We ran PBE0-D3(BJ)//ωB97X-D3(BJ) on the gas-phase ion-pair formation e⁻ + MoO2Cl2(NHMe2) → MoO2Cl2⁻ + HNMe2⁺ + e⁻ (remark: not checked against measurements) and found that its 0 K thermochemical limit for the reaction is 6.36 eV.
When the gas-phase dissociative ionization e⁻ + Al(allyl)2 → Al(allyl) + allyl⁺ + 2 e⁻ is calculated with ωB97M-V//ωB97X-D3(BJ) (remark: not checked against measurements), the 0 K thermochemical limit for the reaction is 9.05 eV.
We ran ωB97M-V//ωB97X-D3(BJ) on the gas-phase EI fragmentation pathway RhF2(OH) + e⁻ → RhF(OH) + F⁺ + 2e⁻ (remark: not checked against measurements) and found that its 0 K thermochemical limit for the reaction is 20.26 eV.
We ran B2GP-PLYP-D3(BJ)//ωB97X-D3(BJ) on the electron-induced heterolytic dissociation TaCl5(AsH3) → TaCl5⁻ + AsH3⁺ in the gas phase (remark: not checked against measurements) and found that its 0 K thermochemical limit for the reaction is 7.85 eV.